Calculated properties

gas-phase proton-transfer reaction Nb(NH₂)₂Cl₃ + NH₃ → Nb(NH₂)₃Cl₂ + HCl
functional: CCSD(T)//ωB97X-D3(BJ)
remark: the same calculation in ωB97M-V missed its lab check on activation energies; the saddle lies below the separated products; its basis overbinds saddles with such heavy atoms, so the barrier is probably too low
ΔH‡(298 K) relative to separated reactants on the singlet surface: 31.5 kJ mol⁻¹

added K atom in a-Y₂Si₂O₇, in charge state +1, mean value across supercells
functional: DFT (r2SCAN)
remark: not checked against measurements; a learned potential made the glass; a lower path may be missing
energy barrier to migrate 10 Å from the most stable site: 3.57 eV

reaction Al(N(CH3)2)3* → Al(N(CH3)2)2* + N(CH3)2* on Al-terminated θ-CuAl2(001) precovered with 3.3 (Cp) per nm², supercell area of 1.83 nm²
functional: r2SCAN+rVV10//rev-vdW-DF2
remark: the same calculation in rev-vdW-DF2 missed its lab check on clean surfaces' barriers; the surface itself rearranges; the layer rearranges into a higher form than its reference, and a lower one may exist; the search may have missed a lower arrangement of the layer
activation energy from the adsorbed reactant: 1.88 eV
apparent activation barrier, referenced to the gas-phase reactant: 0.90 eV

3C-SiC (space group F4̄3m, cubic), (C_Si + Hᵢ) complex, 3C phase, net charge 0, total spin 1/2, approximate point group C3v
functional: r2SCAN on HSE06 geometries
total net spin on carbon atoms: 0.62 electrons
total net spin on hydrogen atoms: 0.04 electrons
total net spin on silicon atoms: 0.34 electrons

wurtzite GaN (space group P63mc), Fe on Ga's site next to S on N's site, charge 0, spin 2, about Cs symmetry, nucleus: Ga with 4 N at 1.92 to 1.97 Å, 2.88 Å from the atom with the most spin, mean of 2 alike
functional: PBEsol on HSE06 geometries
e²qQ/h for ⁶⁹Ga: 4.57 MHz
atomic spin population (Voronoi partitioning): 0.008 electrons

2H-AlN, (Sc_Al + V_N) complex, charge 0, spin 1/2, about Cs symmetry, nucleus: Sc with 4 N at 2.08 to 2.88 Å, part of the defect and with the most spin
functional: hybrid DFT (HSE06)
remark: transition-metal guests' couplings missed their lab check; the orbital term is left out, and may be large
⁴⁵Sc HFC principal component Aii (smallest by absolute value): 3.65 MHz
intermediate-magnitude principal value of the ⁴⁵Sc hyperfine tensor: -35.1 MHz
largest-magnitude principal ⁴⁵Sc HFCC: 69.0 MHz
core contribution to the ⁴⁵Sc Fermi contact term: -43.0 MHz

MgZnO₂ (Pmc2₁) containing 6.6×10²⁰ cm⁻³ F dopants on O sites (F occupancy of 1.56% of the O sites), ordered alloy, periodic array of neutral dopants, site beside 2 Mg and 2 Zn, at the undoped r2SCAN lattice, site symmetry m, no spin-orbit coupling
functional: DFT (r2SCAN)
remark: the same calculation in HSE06 missed its lab check; another form is close in energy, and other methods may prefer it
electron optical effective mass along a from the rigid bands of the pristine host at equal carrier density: 0.429 m0
rigid-band electron optical mass along [010] of the dopant-free host at the same carrier concentration: 0.448 m0
c-axis optical effective mass of the undoped host at the same electron density in the rigid-band approximation: 0.439 m0

the hcp Ru(0001) / Nb-terminated A15 Nb3Al(001) junction, listed from the bottom up, matched at 17:4 surface cells, strained by up to 1.6%, each crystal's close-packed rows turned from the last one's by 7°
functional: DFT (r2SCAN)
remark: an idealized interface; the two crystals' first layers interlock
d⊥ between lower Ru and upper Nb₃Al: 0.42 Å

amorphous Ga-Zn mixed oxide with a molar Ga-to-Zn ratio of 2:1, O atom (bonded to 3 Ga at 1.83 to 1.96 Å), quenched structure 7, no defects
functional: HSE06 on r2SCAN geometries
remark: such values missed their lab check; a learned potential made the glass
nuclear quadrupole coupling constant C_Q of ¹⁷O: 4.07 MHz

gaseous Hf(OMe)3(OSiMe3), name: trimethoxo(trimethylsiloxo)hafnium
functional: binary-encounter-Bethe (BEB) theory on G0W0 levels//ωB97X-D3(BJ)
remark: not checked against measurements
total ionisation cross section σ_ion for 12 eV electrons: 1.12 Å²
total ionisation cross section σ_ion for 15 eV electrons: 4.25 Å²
total ionisation cross section σ_ion for 20 eV electrons: 11.8 Å²
total ionisation cross section σ_ion for 30 eV electrons: 22.6 Å²
total ionisation cross section σ_ion for 50 eV electrons: 31.6 Å²
total ionisation cross section σ_ion for 70 eV electrons: 33.8 Å²

adsorbed zinc cluster of 5 atoms on clean RuAl(110), lowest-energy structure found, unreacted with the surface
functional: DFT (PBEsol)
remark: the same calculation in r2SCAN+rVV10 missed its lab check
cluster binding energy per atom vs. separated adatoms on the surface (positive = bound): 0.12 eV
E_form per atom (vs. bulk metal): -0.48 eV
Eb/n relative to isolated gas-phase atoms (positive = bound): 2.06 eV
E_3 + E_2 − EN (adsorbed clusters, N the total number of atoms): -0.11 eV

NbN (space group P-6m2), Ge migration by the vacancy mechanism, on N's site, paired with a vacancy of N
functional: DFT (r2SCAN)
remark: not checked against measurements; a structure wasn't relaxed in its final electronic state
binding energy of the solute–vacancy pair (positive values mean binding): 0.39 eV